the study of adsorption in HSE06 (starting from r2SCAN+rVV10's structures) predicts that the CsI₃(0 1 0) surface (Pnma) has an adsorption energy E_ads of CO calculated with the HSE06 hybrid functional of -0.08 eV.
the study of adsorption in HSE06 (starting from r2SCAN's structures) gives the NiSi₃P₄(0 0 1) surface (I-42m) an adsorption energy E_ads of CO calculated with the HSE06 hybrid functional of -1.13 eV.